1. 3C-SiC [F-43m], face: (1 1 0), atoms: as cut: a search for surface states (r2SCAN) computed gap at the face 0.29 eV